N4Tb5Y (P-3m1) was studied in GGA-PBEsol, where its density equals 8.61 g/cm3, its signed distance to the hull of all other phases (positive above) equals 35 meV per atom and its density of states at the Fermi level equals 0.45 per eV per atom.
Ga2MoSnTa8 (Cccm) was studied in r²SCAN, where its density equals 14.32 g/cm3, its signed distance to the hull of all other phases (positive above) equals 113 meV per atom, its atomization energy per atom equals 6.63 eV per atom and its density of states at the Fermi level equals 1.22 per eV per atom.
Within r²SCAN, GeO6SiSn (P312) is found to have a density of 6.06 g/cm3, a signed distance to the hull of all other phases (positive above) of 63 meV per atom and an atomization energy per atom of 5.38 eV per atom.
Ba8In8O19 (Cm) was studied in r²SCAN, where its density equals 6.34 g/cm3, its signed distance to the hull of all other phases (positive above) equals 15 meV per atom and its atomization energy per atom equals 4.84 eV per atom.
Within r²SCAN, BaBiRb (P-62m) is found to have a density of 5.05 g/cm3, a signed distance to the hull of all other phases (positive above) of 68 meV per atom and an atomization energy per atom of 2.53 eV per atom.
Within r2SCAN+rVV10, InSe3 (P1) is found to have a density of 5.04 g/cm3, a signed distance to the hull of all other phases (positive above) of 62 meV per atom and an atomization energy per atom of 3.03 eV per atom.
Ag3Ga2InSe6 (I-4) was studied in r2SCAN+rVV10, where its density equals 5.71 g/cm3, its signed distance to the hull of all other phases (positive above) equals 1 meV per atom and its atomization energy per atom equals 3.38 eV per atom.
Within r²SCAN, Pt6SnTi (I4/mmm) is found to have a density of 17.68 g/cm3, a signed distance to the hull of all other phases (positive above) of 28 meV per atom, an atomization energy per atom of 5.87 eV per atom and a density of states at the Fermi level of 0.24 per eV per atom.